hydroxylated wurtzite ZnO(0001), with 5.6 bridging OH per nm², O atom (in CHO2; bonded to C, and to Zn of the surface; one of 2 alike) of the adsorbed product of the step OH* + HCOOH → O2CH* + H2O, coverage 0.92 per nm²
functional: PBEsol ΔSCF on r2SCAN+rVV10 geometries
remark: the slab has an unscreened polarization field; the slab's own field lowers the top's lines by roughly 0.2 eV against the substrate's; the product may have lower forms
O 1s core-level binding energy (CLBE, from the surface's pre-adsorption vacuum level, aligned to one measured peak): 535.63 eV
O 1s CLS relative to the substrate component: 2.11 eV

unfunctionalized (0001) face of hexagonal La2O3, O atom (in C5H7O2; bonded to C, and to 3 La of the surface) of reacted acetylacetone (enol) (split into C5H7O2 (on La) and H (on O)), at a coverage of 0.83/nm²
functional: PBEsol ΔSCF on r2SCAN+rVV10 geometries
remark: its lab check passed, but had no case like this; other products may be lower; a little less sure, as it converged slowly
O 1s core-level binding energy (CLBE, from the surface's pre-adsorption vacuum level, aligned to one measured peak): 536.20 eV

clean m-HfO2(-111), surface O atom (bonded to 2 Hf, and to Br of the adsorbate; 0.1 Å above the adsorbate-free surface's top heavy atom) beside reacted Br2 (split into Br (on Hf) and Br (on O)), at a coverage of 0.76/nm²
functional: r2SCAN ΔSCF on r2SCAN+rVV10 geometries
remark: its lab check passed, but had no case like this; other products may be lower; less sure, as electrons probably drifted into a level that the hole pulls down
O 1s core-level binding energy (CLBE, from the surface's pre-adsorption vacuum level, aligned to one measured peak): 537.04 eV
O 1s CLS relative to the substrate component: 1.56 eV
O 1s XPS shift due to final-state effects, measured from the substrate's own peak: 0.22 eV

Mo(110), with half a layer of O in threefold hollows (2×1), surface O atom (bonded to 3 Mo, and to Si of the adsorbate; 0.2 Å above the adsorbate-free surface's top heavy atom) beside reacted SiH2(NHtBu)2 (split into C8H21N2Si (on O) and H (on Mo)), coverage 0.55 per nm²
functional: RPBE ΔSCF on r2SCAN+rVV10 geometries
remark: its lab check passed, but had no case like this; other products may be lower
BE(O 1s) relative to the Fermi edge with single-line experimental calibration: 531.70 eV

hydroxylated anatase TiO2(001) surface (4.7 terminal OH/nm²), O atom (in C4H11O3Ti; bonded to H and Ti; accepting an H bond from O, donating an H bond to O) of the adsorbed product of the step O-Ti(OEt)3* + H2O → O-Ti(OH)(OEt)2* + EtOH (earlier: Ti(OEt)4 monomer binds at O-H and loses OEt as EtOH), at a coverage of 0.78/nm²
functional: HSE06 ΔSCF on r2SCAN+rVV10 geometries
remark: its lab check passed, but had no case like this; the real surface's full reconstruction is left out; the product may have lower forms
O 1s core-level binding energy (CLBE, from the surface's pre-adsorption vacuum level, aligned to one measured peak): 536.54 eV
O 1s CLS relative to the substrate component: 0.78 eV

clean Co(0001) surface, O atom (in CO; bonded to C) of the adsorbed product of the step Mo(CO)6 → Mo(CO)5* + CO*, at a coverage of 1.19/nm²
functional: RPBE ΔSCF on r2SCAN+rVV10 geometries
remark: its lab check passed, but had no case like this; the product may have lower forms
BE(O 1s) relative to the Fermi edge with single-line experimental calibration: 530.67 eV

pristine Si0.5Ge0.5(100) with buckled dimers in a p(2×2) arrangement, O atom (in C5MoO5; bonded to C; one of 5 alike) of reacted Mo(CO)6 (split into C5MoO5 (on Ge and Si) and CO (on Si)), at a coverage of 0.82/nm²
functional: r2SCAN ΔSCF on r2SCAN+rVV10 geometries
remark: its lab check passed, but had no case like this; one random arrangement of the alloy; other products may be lower; less sure, as electrons probably drifted into a level that the hole pulls down
O 1s core-level binding energy (CLBE, from the surface's pre-adsorption vacuum level, aligned to one measured peak): 537.91 eV

hydroxylated α-Al2O3(0001) slab carrying 15.3 bridging OH groups per square nanometer of surface, surface O atom (bonded to H and 2 Al, and to Al of the adsorbate; 0.1 Å above the adsorbate-free surface's top heavy atom; one of 2 alike) beside the adsorbed product of the step O-H* + AlBr3 → O-AlBr2* + HBr, at a coverage of 0.73/nm²
functional: PBEsol ΔSCF on r2SCAN+rVV10 geometries
remark: its lab check passed, but had no case like this; the product may have lower forms
O 1s core-level binding energy (CLBE, from the surface's pre-adsorption vacuum level, aligned to one measured peak): 536.53 eV
O 1s CLS relative to the substrate component: 2.19 eV